Simulation summary

With HSE06, we obtain for hexagonal Pd2Si a lowest ω_opt(Γ) (< 0 if imaginary) of 41.99 cm^-1.
With revTPSS, we obtain for ordered RuGa0.5Al0.5 [#123] (cell parameters taken from Co2GaAl) a density of states N(E) averaged over approximately EF ± 0.2 eV of 0.641 states/eV per atom and a ⟨vF⟩ of 5.395 10⁵ m/s.